Computed values

formula, space group, system, functional, remark, result
4H-SiC, -, "tantalum-for-carbon substitution (Ta_C), 4H, C(k) site, charge state +2, 1 unpaired electron, off-center Ta, free-carrier scattering neglected, defect concentration 1×10²⁰ cm⁻³, directionally averaged", r2SCAN + T-matrix and Boltzmann transport, this method missed its lab check on dopants that give free carriers; the defect's scattering is probably a little low; leaves out scattering by the defect's spin or reorientation, lattice thermal conductivity at 300 K (with only the defect's force-constant change) 182 W/(m K)
clean α-Al₂O₃(0001) surface, -, "surface Al atom (bonded to 3 O, and to N of the adsorbate; 0.4 Å above the adsorbate-free surface's top heavy atom; Al-O 1.72 to 1.73 Å, Al-adsorbate N 1.99 Å) beside intact adsorbed Ta(NMe2)5, 0.73 nm⁻² coverage", PBEsol ΔSCF on r2SCAN+rVV10 geometries, "its lab check passed, but had no case like this; partly dissociated, with a bond stretched by over 18%; its calibration, in a metal, may not carry over; at best metastable, as a reacted form is lower", "core-level Al 2p3/2 binding energy (from the vacuum level of the adsorbate-free surface, calibrated to one measured line) 77.91 eV"
the reactant complex of the gas-phase ligand exchange TaH2Cl3 + BH3 → TaH3Cl2 + BH2Cl, -, singlet, ωB97X-D3(BJ), -, H-B Mayer bond order (additional bond between the two reactants) 0.60; total Hirshfeld charge on the first reactant's atoms 0.07 e
gaseous B(allyl)Me2, -, name: (allyl)dimethylborane, G0W0@ωB97X-D3(BJ)//ωB97X-D3(BJ), -, "binding energy of occupied level 7 (counted from the highest, with levels of like energy grouped) 14.3 eV; binding energy of occupied level 8 (counted from the highest, with levels of like energy grouped) 14.7 eV; binding energy of occupied level 9 (counted from the highest, with levels of like energy grouped) 14.8 eV; binding energy of occupied level 10 (counted from the highest, with levels of like energy grouped) 15.2 eV; binding energy of occupied level 11 (counted from the highest, with levels of like energy grouped) 16.0 eV; binding energy of occupied level 12 (counted from the highest, with levels of like energy grouped) 18.5 eV"
amorphous SiO₂ with a surface concentration of 1.4 free –OH sites/nm², -, "etch step (*O)Si(OH)3 + H2O(g) + H2O(g) → *OH + H2O(g) + Si(OH)4(g) (H2O breaking the last Si-O back bond, with a second H2O as the proton's relay; once the site has reacted with 2 H2O), surface Si with pre-reaction bonds to O of 1.62, 1.62, 1.63 and 1.64 Å, of which the 1.64 Å one breaks, lateral cell area 1.45 nm²", r2SCAN+rVV10, "one patch of a glass that a learned potential made; one site of one small amorphous model; the surface is metastable, as it has a lower form; charges from the smooth valence density", Bader charge of the reacting Si atom at the transition state 3.24 e
"gallium zinc oxide (amorphous, 2 Ga per 1 Zn)", -, "O atom (bonded to 2 Ga and 1 Zn; 2.87 Å from the defect) at an O vacancy holding one H (charge -1; as H on metal; the missing O was bonded to 3 Ga; nearest metals Ga at 1.5 Å, Ga at 2.0 Å, Zn at 2.7 Å, Ga at 2.8 Å and Zn at 3.4 Å)", r2SCAN, "not checked against measurements; a learned potential made the glass; metals trap two of the electrons; without the cell's charged background, about 0.2 eV higher per unit of positive charge; with the core hole its sign may differ", initial-state O 1s binding-energy shift (relative to its element's mean in the defect-free film) -0.33 eV; initial-state O 1s binding-energy shift (relative to the same atom without the defect) -0.12 eV
tungsten silicide WSi₂, I4/mmm, silicon interstitial (Siᵢ), r2SCAN, not checked against measurements; may not be converged with the cell's size, effective formation energy (stoichiometric crystal at 300 °C) 5.94 eV
Langmuir–Hinshelwood step Zn(C₂H₅)₂F* + WOF₃* → WO(C₂H₅)F₃* + Zn(C₂H₅)F* on W(110), -, -, r2SCAN+rVV10//rev-vdW-DF2, this method puts whole depositions too far uphill; an adsorbate has partly split, reaction energy (each species adsorbed separately) 0.13 eV
reaction Ru(cymene)(chd)* → Ru(cyclo[C(C(CH3)2)CHCHC(CH3)CHCH])(chd)* + H* on Ru(10-11), -, "chd: 1,3-cyclohexadiene, cymene: p-cymene", harmonic transition-state theory on rev-vdW-DF2, "this method missed its lab check on barriers; an adsorbate's ring lies on the surface, and has nearly left its metal", "log10 of the backward rate constant in s⁻¹ (300 °C, per site at unit coverages) -20.4"
amorphous In-Ga-Zn-O (In:Ga:Zn = 3:2:1), -, "O atom (bonded to 1 In, 2 Ga and 1 Zn at 1.85 to 2.15 Å), defect-free, melt-quenched sample 4", r2SCAN, such values missed their lab check; a learned potential made the glass, quadrupole coupling C_Q of ¹⁷O -3.14 MHz; field-gradient asymmetry η 0.47
wurtzite GaN, P6₃mc, "complex formed by the nitrogen vacancy and a zinc-for-gallium substitution (V_N–Zn_Ga), ground-state structure at each charge state q", HSE06, its two charges lie on unlike sites or axes; not checked against measurements, transition level above the valence band top at a hydrostatic volume change of -1.5% (+2/0) 0.799 eV; transition level above the valence band top at a hydrostatic volume change of +1.5% (+2/0) 1.021 eV; transition level above the valence band top at -2% biaxial strain in the (001) plane (+2/0) 0.601 eV; transition level above the valence band top at +2% biaxial strain in the (001) plane (+2/0) 1.072 eV; transition level above the valence band top at -1% strain under uniaxial stress along [100] in the most favourable orientation (+2/0) 0.827 eV; transition level above the valence band top at +1% strain under uniaxial stress along [100] in the most favourable orientation (+2/0) 0.935 eV
ordered Mg₀.₅Zn₀.₅Se, P4̄m2, "vanadium-for-magnesium substitution, ordered alloy, chemical potentials referenced to the elemental phases", rev-vdW-DF2 with HSE06 band edges, not checked against measurements, formation energy with Fermi level in mid gap 2.07 eV; most stable charge with Fermi level in mid gap 1 e
monoclinic ZrO₂, -, "complex formed by a tantalum-for-zirconium substitution and a magnesium-for-zirconium substitution (Ta_Zr–Mg_Zr), charge -2, spin 1/2, about C1 symmetry, nucleus: Zr with 7 O at 2.07 to 2.26 Å, 3.47 Å from the atom with the most spin", PBEsol on HSE06 geometries, hardly checked against measurements for such a metal; the isotropic part is numerically unsure by about 3 MHz; the isotropic part lacks core polarization, isotropic ⁹¹Zr hyperfine coupling a -7.02 MHz
amorphous In-Ga-Zn-O (In:Ga:Zn = 4:1:1), -, "Ga atom (with a share of the trapped electrons; neighbours O at 1.88, 1.89 and 1.90 Å; nearest metal In at 2.73 Å; 1.61 Å from the defect) at an O vacancy (charge 0; the missing O was bonded to 2 In and 1 Ga; nearest metals Ga at 1.6 Å, In at 1.8 Å, In at 2.5 Å, In at 3.3 Å and In at 3.5 Å)", r2SCAN, not checked against measurements; a learned potential made the glass; with the core hole its sign may differ, initial-state Ga 1s binding-energy shift (relative to its element's mean in the defect-free film) 0.12 eV; initial-state Ga 1s binding-energy shift (relative to the same atom without the defect) 0.34 eV
bare InP(110) surface, -, "Ru atom (bonded to 4 O) of intact adsorbed RuO4, 0.68 nm⁻² coverage", r2SCAN+rVV10, "partly dissociated, with a bond stretched by over 18%; at best metastable, as a reacted form is lower", shortest bond length Ru-O 1.74 Å; longest bond length Ru-O 2.10 Å; height above the adsorbate-free surface's top heavy atom 1.4 Å
isolated Co adatom at a close-packed step edge of Ir(100), -, -, transition-state theory on RPBE with r2SCAN+rVV10's prefactor, the same calculation in r2SCAN+rVV10 missed its lab check on barriers, rate per path of descending the step by a hop (25 °C) 1.8e-05 s⁻¹; rate per path of descending the step by a hop (100 °C) 0.057 s⁻¹; rate per path of descending the step by a hop (250 °C) 540 s⁻¹; rate per path of descending the step by a hop (400 °C) 88000 s⁻¹
β-Si₃N₄(0001) covered with NH₂ (6.0 nm⁻²) and NH (6.0 nm⁻²), -, "band of the Si-N stretch of NH bonded to Ru and Si (one mode per cell) at the reacting site after the step N-H* + RuCp2 → N-Ru(C5H5)* + CpH, 1.5 nm² per periodic cell", rev-vdW-DF2, the product may have lower forms, mean length of the stretching bonds 1.717 Å
GaF₃(011̄2) surface at a six-coordinate site, -, "top Ga atom (originally bonded to 6 F) carrying 1 Br (the surface has 1 F fewer), 2.01 nm² slab cell", r2SCAN+rVV10, -, Bader charge of the Ga atom 2.03 e; outward displacement of the Ga atom 0.06 Å; length of the Ga atom's shortest bond to the surface 1.94 Å; number of the Ga atom's remaining bonds to the surface 5
amorphous In-Ga-Zn-O (In:Ga:Zn = 10:1:1), -, "Ga atom (bonded to 4 O; 3.91 Å from the defect) at an O vacancy (charge +2; the missing O was bonded to 4 In; nearest metals In at 2.2 Å, In at 2.4 Å, In at 2.7 Å, In at 2.8 Å and In at 3.5 Å)", r2SCAN, such values missed their lab check; a learned potential made the glass, quadrupole coupling C_Q of ⁷¹Ga -15.9 MHz; field-gradient asymmetry η 0.46
isolated slab of 3 cation layers cut parallel to the (001) plane of β-Ga₂O₃ (space group C2/m), -, "indices in the a, b, c = 12.2, 3.0, 5.8 Å setting, adsorbate-free", r2SCAN+rVV10, not checked against measurements; it may have no barrier to the lower form; only metastable, effective coordination number in cation layer 3 (counted from the face with the higher vacuum level) 4.0
BN, F4̄3m, "complex formed by a sulfur-for-nitrogen substitution and an oxygen-for-nitrogen substitution (S_N–O_N), ground-state structure at each charge state q", HSE06, not checked against measurements, change in formation energy at a hydrostatic volume change of -1.5% (charge 0) 490 meV; change in formation energy at a hydrostatic volume change of +1.5% (charge 0) -483 meV; change in formation energy at -2% biaxial strain in the (001) plane in the most favourable orientation (charge 0) 594 meV; change in formation energy at +2% biaxial strain in the (001) plane in the most favourable orientation (charge 0) -1199 meV; change in formation energy at -1% strain under uniaxial stress along [110] in the most favourable orientation (charge 0) 134 meV; change in formation energy at +1% strain under uniaxial stress along [110] in the most favourable orientation (charge 0) -454 meV
diamond-cubic Ge, -, "complex formed by a germanium vacancy and substitutional phosphorus (V_Ge–P_Ge), at the measured lattice, charge 0, spin 1/2, about Cs symmetry, nucleus: Ge with 3 Ge at 2.47 to 2.56 Å, 3.51 Å from the atom with the most spin, mean of 2 alike", PBEsol on HSE06 geometries, probably depends on the cell's size; sensitive to the k-mesh, net spin on the atom (in its Voronoi cell) 0.038 electrons
the gas-phase protolysis Si(CH3)2(OH)2 + H2O → Si(CH3)(OH)3 + CH4, -, -, PBE0-D3(BJ)//ωB97X-D3(BJ), -, reaction enthalpy at 298 K -108.6 kJ/mol
reaction (Cp)* → cyclo[CCHCHCHCH]* + H* on Si-terminated NiSi2(111) precovered with 5.2 CH3 per nm², -, slab cell with a surface area of 1.15 nm², optB88-vdW//rev-vdW-DF2, not checked against measurements, reaction energy (each species adsorbed separately) 0.12 eV